Calculated properties

- a Σ5(210) grain boundary in Cu, second form, with O in hole 1: r2SCAN segregation energy per defect -0.96 eV, boundary energy 0.568 J/m², excess volume 0.497 Å, specific resistance 0.5691 fΩ m²
- Σ5(310) Co grain boundary with B at interstitial sites 1 and 3: PET-OMATPES (a learned potential) segregation energy per defect -2.06 eV, boundary energy -1.94 J/m², excess volume 0.633 Å
- a Σ3(111) grain boundary in Mo with its tight atom taken out: PET-MAD (a learned potential) segregation energy per defect -2.67 eV, boundary energy 1.78 J/m², excess volume 0.201 Å
- (110) twist grain boundary (Σ = 3) of Mo with one interstitial N atom in each of cavities 1 and 2: PET-MAD (a learned potential) segregation energy per defect -1.07 eV, boundary energy -0.973 J/m², excess volume 0.434 Å
- Cu Σ11(113) GB + C_i (site 2) + S_Cu (loose site) in a ×4 cell: PET-MAD (a learned potential) segregation energy per defect -0.149 eV, boundary energy 0.23 J/m², excess volume 0.576 Å
- Σ13(134) grain boundary in Cu with S in hole 1 and C in hole 2 and O for its roomy atom: r2SCAN segregation energy per defect -0.886 eV, boundary energy -0.348 J/m², excess volume 1.28 Å
- Σ5(310) GB in Mo with P substituted at the compressed site: r2SCAN (our DFT code, on a learned potential's structure, grain ang: 15, mesh ang: 32, relaxed ang: 10) segregation energy per defect -2.40 eV
- a Σ7(123) grain boundary in Mo with S in hole 1: r2SCAN segregation energy per defect -2.78 eV, boundary energy -0.372 J/m², excess volume 0.745 Å, specific resistance 1.012 fΩ m²
- Σ = 11 (113) CSL boundary in iridium (2-fold simulation cell) with one H atom in each of voids 1 and 2, F in place of the loosely packed Ir atom and Si in place of the tightly packed one: PET-MAD (a learned potential) segregation energy per defect -0.611 eV, boundary energy -1.14 J/m², excess volume 1.48 Å
- Σ7(123) tungsten bicrystal interface with oxygen incorporated interstitially at site 1: LDA (VASP, on a learned potential's structure) segregation energy per defect -3.05 eV
- W Σ3(112) grain boundary with Si substituted at the loose site: PET-MAD (a learned potential) segregation energy per defect -0.68 eV, excess volume 1.11 Å
- S-doped Cu Σ5(210) GB (interstitial site 1): r2SCAN segregation energy per defect -1.25 eV, excess volume 1.34 Å, specific resistance 0.8458 fΩ m²
- a (10-13) grain boundary in Ru with S for its roomy atom and S for its tight atom, in a 2-fold cell: r2SCAN (our DFT code, relaxing) segregation energy per defect -0.626 eV, excess volume 0.789 Å, specific resistance 0.6848 fΩ m²
- a Σ11(332) grain boundary in W with P in hole 2 and O in hole 3: r2SCAN segregation energy per defect -2.53 eV, boundary energy -0.887 J/m², excess volume 0.928 Å, specific resistance 1.841 fΩ m²
- a (10-13) grain boundary in Ru, second form, with C in hole 1: r2SCAN segregation energy per defect -0.944 eV, boundary energy 0.422 J/m², excess volume 0.239 Å, specific resistance 0.5696 fΩ m²
- Σ7(123) grain boundary in Mo with C in hole 1 and C in hole 3 and C for its roomy atom and S for its tight atom: PET-MAD (a learned potential) segregation energy per defect -0.959 eV, excess volume 1.74 Å
- (11-24) grain boundary in Ru with interstitial O at site 1: PET-MAD (a learned potential) segregation energy per defect -0.97 eV, boundary energy 1.21 J/m², excess volume 0.418 Å
- Si-doped Ir Σ5(210) GB (interstitial site 1): r2SCAN (our DFT code, relaxing) segregation energy per defect -1.45 eV, boundary energy 0.242 J/m², excess volume 0.897 Å, specific resistance 0.6197 fΩ m²
- Mo Σ5(310) GB with interstitial C (site 2) and substitutional C (large-volume site) in a 2× supercell: r2SCAN (our DFT code, relaxing) segregation energy per defect -0.342 eV, excess volume 0.718 Å
- C-doped Cu Σ9(221) grain boundary (interstitial sites 1 and 3 + open substitutional site): PET-MAD (a learned potential, grain ang: 16, relaxed ang: 12) segregation energy per defect -0.815 eV, boundary energy -1.18 J/m², excess volume 1.19 Å
- Σ7 (111) twist grain boundary in Cu with vacancies at both its most open site and its most crowded site: PET-MAD (a learned potential, grain ang: 18, relaxed ang: 14) segregation energy per defect -0.356 eV, boundary energy 1.06 J/m², excess volume 0.458 Å
- a Σ5(210) grain boundary in Co with Si in hole 1: PET-OMATPES (a learned potential) segregation energy per defect -1.01 eV, boundary energy 0.323 J/m², excess volume 0.836 Å
- a (10-14) grain boundary in Ru with F in hole 1 and F for its tight atom: PET-MAD (a learned potential) segregation energy per defect -1.87 eV, boundary energy -0.606 J/m², excess volume 0.930 Å
- a Σ7(123) grain boundary in Ir with S for its tight atom: PET-MAD (a learned potential) segregation energy per defect -0.138 eV, excess volume 0.894 Å